Simulation summary

Compound	Symmetry	Theory	ΔE_f [eV per atom]
Pa2InSb	I4/mmm, tetragonal	r²SCAN	-0.28
NiGa2ZrN4	P-3m1, trigonal	r²SCAN	-0.59